With LDA, we obtain for ordered Hf₀.₅Ti₀.₅Ge₀.₅Si₁.₅ (1 0 0) (space group C2, monoclinic) (4.3 Å film) (remark: doubtful) an electronic density of states near the Fermi level (within about 0.2 eV) of 0.612 states/eV per atom. With r²SCAN, we obtain for PtCu₃ (1 0 0) (space group P2/m, monoclinic) (4.2 Å film) an electronic density of states near the Fermi level (within about 0.2 eV) of 0.637 states/eV per atom. With PBE+D3(BJ), we obtain for a 2D form of SbGaSe₂Te (space group C2/m, monoclinic) (1 layer) an electronic density of states near the Fermi level (within about 0.2 eV) of 0.313 states/eV per atom. With r²SCAN, we obtain for the (110) surface of EuO (space group Fm-3m) (3.5 Å film) (remark: doubtful) an electronic density of states near the Fermi level (within about 0.2 eV) of 0.792 states/eV per atom and an electron spin polarization in an energy window around EF of 99.26 %. Calculations on the (110) surface of L10 PdAu (space group P4/mmm) (8.0 Å film) with GGA-PBEsol (remark: doubtful) yield an electronic density of states near the Fermi level (within about 0.2 eV) of 0.964 states/eV per atom. Calculations on a sheet of Nb2CS2 (space group R-3m) (3 layers) with GGA-PBEsol yield an electronic density of states near the Fermi level (within about 0.2 eV) of 0.298 states/eV per atom. Calculations on the (0001) surface of hcp Rh (space group P63/mmc) (6.5 Å film) with GGA-PBEsol yield an electronic density of states near the Fermi level (within about 0.2 eV) of 2.076 states/eV per atom. Calculations on B1 hafnium nitride with rVV10 yield an electronic density of states near the Fermi level (within about 0.2 eV) of 0.313 states/eV per atom and a ⟨vF⟩ of 10.66 10⁵ m/s. Calculations on Ti₆C₅N (0 1 0) (space group C2/m, monoclinic) (9.0 Å film) with LDA yield an electronic density of states near the Fermi level (within about 0.2 eV) of 0.470 states/eV per atom. With WC, we obtain for a (111) film of Au (about 12 Å thick, with Ni for the outermost Au) an electronic density of states near the Fermi level (within about 0.2 eV) of 1.535 states/eV per atom, an electron spin polarization in an energy window around EF of -77.31 % and a largest on-site spin moment of 0.708 Bohr magnetons. With r²SCAN+D3(BJ), we obtain for a 2D form of WMoVS₆ (space group Cm, monoclinic) (1 layer) an electronic density of states near the Fermi level (within about 0.2 eV) of 0.377 states/eV per atom. With PBE+D3, we obtain for CuZn (11-20) (space group R-3m, rhombohedral) (3.9 Å film) an electronic density of states near the Fermi level (within about 0.2 eV) of 0.446 states/eV per atom. With GGA-PBEsol, we obtain for a (1 1 0) slab of NbC (niobium carbide) (space group F-43m, cubic) (6.8 Å film) an electronic density of states near the Fermi level (within about 0.2 eV) of 0.331 states/eV per atom. With r²SCAN, we obtain for TiMoN₂ (space group P-3m1, trigonal) an electronic density of states near the Fermi level (within about 0.2 eV) of 0.271 states/eV per atom and a ⟨vF⟩ of 3.784 10⁵ m/s. With LDA, we obtain for WMo₂ (0 0 1) (space group Fmmm, orthorhombic) (6.7 Å film) an electronic density of states near the Fermi level (within about 0.2 eV) of 0.951 states/eV per atom. Calculations on ZnIn₂ (1 0 1) (space group I4/mcm, tetragonal) (6.5 Å film) with LDA yield an electronic density of states near the Fermi level (within about 0.2 eV) of 0.539 states/eV per atom.